First-principles data

Formula & Space group & Case & Method & Remark & Result \\
\hline
HfO2 & - & Zr migration by the interstitial mechanism, monoclinic, charge +4 & RPA+ on r²SCAN's orbitals & this method missed its lab check & migration barrier along [1 0 0] 2.43 eV \\
O2Zr & P2_1/c & tin diffusing interstitially, monoclinic, neutral charge state & hybrid DFT (HSE06) & - & migration barrier along [1 0 1] 1.99 eV \\
CSi & - & copper diffusing interstitially, 4H, 1+ charge state & RPA+ on HSE06's orbitals & this method missed its lab check & E_mig for diffusion in three dimensions 1.66 eV \\
CdTe & F-43m & carbon diffusing interstitially, zinc-blende, neutral charge state, unpaired electrons: 2 & hybrid DFT (HSE06) & If the spin changes on the way, to 0 unpaired electrons, the barrier in r2SCAN could be as low as 0.78 eV; If the spin changes on the way, to 0 unpaired electrons, the barrier in HSE06 could be as low as 0.80 eV & barrier to long-range migration in three dimensions 1.00 eV \\
AsGa & - & sulfur diffusing interstitially, zinc-blende, neutral charge state & DFT (r2SCAN) & - & E_mig for diffusion in three dimensions 0.79 eV \\
In2O3 & - & hydrogen diffusing interstitially, bixbyite, 1+ charge state & RPA+ on HSE06's orbitals & this method missed its lab check & E_mig for diffusion in three dimensions 0.88 eV \\
Ga2O3 & C2/m & vacancy-assisted diffusion of substitutional zirconium on gallium sites, β-phase, 2- charge state & DFT (r2SCAN) & r2SCAN's barrier changed by -0.36 eV from the smaller supercell to the larger, so it may not be converged in the cell's size & migration barrier along [0 1 0] 2.12 eV; highest saddle-point energy for solute jumps 2.12 eV; (0 0 1) in-plane migration barrier (upper bound) 3.14 eV; upper-bound migration barrier for 3D percolation 3.39 eV \\
HfSiO4 & I41/amd & Cu migration by the interstitial mechanism, zircon-type, charge +1 & hybrid DFT (HSE06) & - & migration barrier along [0 0 1] 0.05 eV \\